Calculated properties

Q: What does DD-r²SCAN give for Hf on Si's site next to interstitial F in α-quartz SiO2 (P3221) (net spin 1 μB at charge 0 and 0 μB at charge -1, in a metastable form at charge -1)?
A: The (−/0) defect level above the top of the valence band is 3.66 eV and the (−/0) defect level below the bottom of the conduction band is 6.92 eV.